Benchmark for Tutton's salt Cs2Mn(SO4)2·6H2O

Density
- calculated, r²SCAN+U: 2.78 g/cm³
- measured: 2.7375 g/cm³ (Tutton salt, 293 K)
- measured: 2.763 g/cm³ (Tutton salt, X-ray density)